* hcp Ru(10-10) with 4.3 Cl atoms per nm², deposited at random and annealed, mean of 2 samples, cut with its top layer 0.78 Å above the next, 92 Å² surface cell: r²SCAN mean Ru-Cl bond length between added atoms and substrate 2.40 angstrom